Computed values

r²SCAN+rVV10//rev-vdW-DF2 predicts that C$_{6}$H$_{6}$_ad on the Si-terminated (112) facet of tetragonal MoSi$_{2}$ in the presence of 16.9 preadsorbed silicon atoms per nm² (1.24 nm² cell) (remark: the same calculation in rev-vdW-DF2 missed its lab check on clean surfaces; the surface itself rearranges; the layer rearranges into a lower form than its reference; the layer has a lower arrangement that the search missed) has a ΔE$_{ads}$ (negative for stable adsorption) of -1.00 eV and a weakening of adsorption relative to the clean surface (positive if weaker) of -0.06 eV.
optB88-vdW//rev-vdW-DF2 predicts that Al(Me-amd)(C$_{2}$H$_{5}$)$_{2}$ adsorbed on Al/Rh-terminated RhAl(110) (Me-amd: N,N'-dimethylacetamidinate) (remark: the same calculation in rev-vdW-DF2 missed its lab check) has a ΔE$_{ads}$ (negative for stable adsorption) of -1.84 eV and a formation energy relative to Al(s), CH$_{4}$(g), NH$_{3}$(g) and H$_{2}$(g) of 3.98 eV.
rev-vdW-DF2//r²SCAN+rVV10 predicts that amorphous SiO$_{2}$ bearing 4.1 OH per nm², with adsorbed CH$_{4}$ (coverage 0.69 per nm², intact) (remark: the same calculation in r2SCAN+rVV10 missed its lab check; one small patch, and a learned potential made the glass; the surface is metastable, as it has a lower form) has a binding energy to the surface (negative if bound) of -0.20 eV.
ωB97M-V//r²SCAN+rVV10 predicts that EtSH adsorbed on Si(100)-(2×1), with one F on each dimer atom (coverage 0.85 per nm², intact) (remark: not checked against measurements) has a binding energy to the surface (negative if bound) of -0.46 eV.
optB88-vdW//rev-vdW-DF2 gives SiH3N(C(CH3)(NCH(CH3)2))(CH(CH3)2) adsorbed on Ni-terminated δ-Ni2Si(100) (axes b < a < c) (remark: the same calculation in rev-vdW-DF2 missed its lab check) a ΔE$_{ads}$ (negative for stable adsorption) of -2.74 eV and a formation energy with CH$_{4}$(g), NH$_{3}$(g), SiH$_{4}$(g) and H$_{2}$(g) as reference species of 3.63 eV.
rev-vdW-DF2 predicts that BH$_{3}$ on Cl-precovered Ru(0001) (5.9 Cl/nm²) (1.02 nm² cell) (remark: this method missed its lab check on clean surfaces) has a ΔE$_{ads}$ (negative for stable adsorption) of -2.22 eV and a weakening of adsorption relative to the clean surface (positive if weaker) of 0.79 eV.
optB88-vdW//rev-vdW-DF2 gives SiH2I2 adsorbed on Si-terminated HfSi(210) (axes b < c < a) (remark: the same calculation in rev-vdW-DF2 missed its lab check; some starts fell apart, so it may be short-lived) a ΔE$_{ads}$ (negative for stable adsorption) of -2.00 eV and a ΔE$_{form}$ with HI, SiH$_{4}$ and H$_{2}$ gases as the energy reference of -3.37 eV.
r²SCAN+rVV10//rev-vdW-DF2 gives SiCl$_{3}$OH on CsCl-structured RuSi(110), mixed Ru/Si termination (remark: the same calculation in rev-vdW-DF2 missed its lab check) a ΔE$_{ads}$ (negative for stable adsorption) of -0.72 eV and a formation energy with H$_{2}$O(g), SiH$_{4}$(g), HCl(g) and H$_{2}$(g) as reference species of -4.20 eV.
optB88-vdW//rev-vdW-DF2 gives atomic F adsorbed on Si-terminated MnP-type RhSi(011) (axes b < a < c) (remark: the same calculation in rev-vdW-DF2 missed its lab check) a ΔE$_{ads}$ (negative for stable adsorption) of -5.49 eV and a ΔE$_{form}$ (ref. HF(g) and H$_{2}$(g)) of -1.70 eV.
r²SCAN+rVV10//rev-vdW-DF2 gives CO on the (111) surface of iridium precovered with 4.8 CH$_{3}$C species per nm² (1.03 nm² cell) (remark: the same calculation in rev-vdW-DF2 missed its lab check on clean surfaces) a ΔE$_{ads}$ (negative for stable adsorption) of -2.25 eV and a weakening of adsorption relative to the clean surface (positive if weaker) of 0.18 eV.
RPBE//rev-vdW-DF2 predicts that C2H6 adsorbed on Si-terminated NbSi2(10-12) (remark: the same calculation in rev-vdW-DF2 missed its lab check) has a ΔE$_{ads}$ (negative for stable adsorption) of 0.11 eV and a ΔE$_{form}$ (ref. CH$_{4}$(g) and H$_{2}$(g)) of 0.93 eV.
ωB97M-V//r²SCAN+rVV10 gives SiH$_{3}$(NiPr$_{2}$) on β-Si$_{3}$N$_{4}$(0001) with surface coverages of 6.0 NH$_{2}$/nm² and 6.0 NH/nm² (coverage 0.67 per nm², intact) (remark: not checked against measurements) a binding energy to the surface (negative if bound) of -0.60 eV.
r²SCAN+rVV10 gives sulfur atom adsorbed on the clean (110) facet of NiAl (coverage 1.08 per nm²) (remark: this method missed its lab check) a binding energy to the surface (negative if bound) of -5.09 eV.
rev-vdW-DF2 predicts that cyclo-CH(CH$_{2}$CH$_{3}$)CH$_{2}$CH$_{2}$CH$_{2}$CH$_{2}$_ads at the Al/Co-terminated CoAl(110) surface (remark: this method missed its lab check) has a ΔE$_{ads}$ (negative for stable adsorption) of -0.73 eV and a ΔE$_{form}$ (ref. CH$_{4}$(g) and H$_{2}$(g)) of 3.91 eV.
RPA+rSE@PBEsol//r²SCAN+rVV10 gives HCl adsorbed on H-terminated 4H-SiC(0001), with one H on each top Si atom (coverage 1.02 per nm², intact) (remark: not checked against measurements) a binding energy to the surface (negative if bound) of -0.10 eV.
RPBE//rev-vdW-DF2 predicts that H$_{2}$O$_{2}$ on the (111) surface of rhodium precovered with 6.0 CH$_{3}$C species per nm² (1.01 nm² cell) (remark: the same calculation in rev-vdW-DF2 missed its lab check on clean surfaces) has a ΔE$_{ads}$ (negative for stable adsorption) of 0.08 eV.
ωB97M-V//r²SCAN+rVV10 gives BF$_{3}$ adsorbate on a bare m-ZrO$_{2}$($\bar{1}$11) slab (coverage 0.75 per nm², intact) (remark: not checked against measurements) a binding energy to the surface (negative if bound) of -2.54 eV.
RPBE//rev-vdW-DF2 predicts that SiH$_{3}$OH/W(110) (remark: the same calculation in rev-vdW-DF2 missed its lab check; some starts fell apart, so it may be short-lived) has a ΔE$_{ads}$ (negative for stable adsorption) of -2.19 eV and a ΔE$_{form}$ with H$_{2}$O, SiH$_{4}$ and H$_{2}$ gases as the energy reference of -2.70 eV.
vdW-DF2 predicts that adsorbed ZrCl$_{4}$ on clean TiN(100) (coverage 0.86 per nm², intact) (remark: the same calculation in r2SCAN+rVV10 missed its lab check) has a binding energy to the surface (negative if bound) of -2.81 eV.
RPBE-D3//r²SCAN+rVV10 gives adsorbed BF$_{3}$ on clean MgO(100) (coverage 0.71 per nm², intact) (remark: not checked against measurements) a binding energy to the surface (negative if bound) of -1.80 eV.
RPBE//rev-vdW-DF2 predicts that MoOI$_{2}$/Mo(110) (remark: the same calculation in rev-vdW-DF2 missed its lab check; some starts fell apart, so it may be short-lived) has a ΔE$_{ads}$ (negative for stable adsorption) of -4.19 eV and a formation energy relative to Mo(s), HI(g), H$_{2}$O(g) and H$_{2}$(g) of -3.76 eV.
RPBE-D3//r²SCAN+rVV10 predicts that H2 adsorbed on hydroxylated α-Al2O3(0001), with 15.3 bridging OH per nm² (coverage 0.73 per nm², intact) (remark: not checked against measurements) has a binding energy to the surface (negative if bound) of -0.12 eV.
RPBE//rev-vdW-DF2 predicts that AlH(CH$_{3}$)I on Al-terminated Al$_{3}$Ti(110) (remark: the same calculation in rev-vdW-DF2 missed its lab check) has a ΔE$_{ads}$ (negative for stable adsorption) of -1.21 eV and a formation energy relative to Al(s), CH$_{4}$(g), HI(g) and H$_{2}$(g) of -1.11 eV.
RPBE-D3//r²SCAN+rVV10 predicts that AlCl3 adsorbed on bare rutile GeO2(110) (coverage 0.93 per nm², intact) (remark: not checked against measurements; depends on the slab's thickness; counts from the monomer, though the vapour can be largely dimers) has a binding energy to the surface (negative if bound) of -2.00 eV.
rev-vdW-DF2//r²SCAN+rVV10 gives SiF$_{2}$ on the hydroxylated (001) facet of anatase-phase TiO$_{2}$ carrying 4.7 terminal OH groups per nm² (coverage 0.78 per nm², intact) (remark: not checked against measurements; the gap nearly closes, so it's sensitive to the cell and method; the real surface's reconstruction is left out; a bond of the surface opens) a binding energy to the surface (negative if bound) of -2.23 eV.
rev-vdW-DF2//r²SCAN+rVV10 predicts that AsH$_{3}$ adsorbed on monolayer MoS$_{2}$ (freestanding) (coverage 0.72 per nm², intact) (remark: not checked against measurements) has a binding energy to the surface (negative if bound) of -0.19 eV.
r²SCAN+rVV10 gives adsorption structure of HfCl$_{4}$ on bare, non-hydroxylated α-MoO$_{3}$(010) (coverage 0.77 per nm², intact) (remark: not checked against measurements) a binding energy to the surface (negative if bound) of -0.62 eV.
optB88-vdW//rev-vdW-DF2 gives Cu(acac)2 adsorbed on Al-terminated θ-CuAl2(001) precovered with 5.5 C2H5 per nm² (1.83 nm² cell, acac: acetylacetonate) (remark: the same calculation in rev-vdW-DF2 missed its lab check on clean surfaces; the surface itself rearranges; it may split as it lands) a ΔE$_{ads}$ (negative for stable adsorption) of -1.17 eV.
RPBE gives HI adsorbed on the bare (111) facet of Cu (coverage 1.14 per nm², intact) (remark: the same calculation in r2SCAN+rVV10 missed its lab check; at best metastable, as a reacted form is lower in r2SCAN+rVV10) a binding energy to the surface (negative if bound) of -0.02 eV.
RPBE//rev-vdW-DF2 predicts that the SiI$_{3}$N(C(CH$_{3}$)(NCH(CH$_{3}$)$_{2}$))(CH(CH$_{3}$)$_{2}$) adsorbate on the Ni/Si-terminated NiSi(111) slab (remark: the same calculation in rev-vdW-DF2 missed its lab check; a lower, chelated state may have been missed) has a ΔE$_{ads}$ (negative for stable adsorption) of 1.10 eV and a formation energy referenced to gas-phase CH$_{4}$, NH$_{3}$, SiH$_{4}$, HI and H$_{2}$ of 7.61 eV.
rev-vdW-DF2//r²SCAN+rVV10 predicts that HNEtMe adsorbed on bare monoclinic HfO2(-111) (coverage 0.76 per nm², intact) has a binding energy to the surface (negative if bound) of -1.48 eV.
r²SCAN+rVV10 gives atomic O adsorbed on fluorinated bixbyite Y2O3(111), with 9.3 F per nm² (coverage 0.52 per nm²) (remark: not checked against measurements; one of several forms of this termination) a binding energy to the surface (negative if bound) of -2.46 eV and an E$_{ad}$ referenced to 0.5 O$_{2}$ of 0.37 eV.